When Ni6AsP2 (P-6) is calculated with MACE-MPA-0 (machine-learned potential), the incompressibility is 174 GPa.
When cubic Co4LaSc3Te4 (P-43m, #215) is calculated with DFT (PBE), the E_mix (ref. ScCoTe and LaCoTe, both F-43m) is 55.91 meV atom⁻¹.
We ran PET-MAD-S 1.6 (machine-learned potential) on Al substituting for Si in YNi2Si2 (I4/mmm) (1 in 10) and found that its substitutional energy is 0.75 eV.
When the (11-20) rhombohedral As2Ga2In3P3 surface (R3m, #160) (6.1 Å film) is calculated with DFT (PBEsol), the surface energy is 0.67 J/m^2.